DFT results

| Crystal | Symmetry | Case | Functional | HSE06 electron effective mass along the lightest direction [m0] | HSE06 electron effective mass along the heaviest direction [m0] | Assured electron DOS mass m_de calculated with the HSE06 hybrid functional [m0] | Electron Fermi-surface complexity factor calculated with the HSE06 hybrid functional | Assured Fermi surface complexity factor for electrons from HSE06 | HSE06 minimum direct CB1–CB2 splitting near the CBM [eV] |
|---|---|---|---|---|---|---|---|---|---|
| ZrSeS | P3m1 | carriers: electrons | hybrid DFT (HSE06) | 0.50 | 2.12 | 2.06 | 5.4 | 5.4 | 2.27 |